With HISS, we obtain for MnBeGeSiAs4 (I-4) a maximum local spin moment of 4.452 Bohr magnetons.
With MACE-MPA-0 (machine-learned potential), we obtain for Zr3RhCu2Al3 (P-62m) (remark: without LO-TO splitting) a highest Γ-point phonon frequency of 294 cm^-1.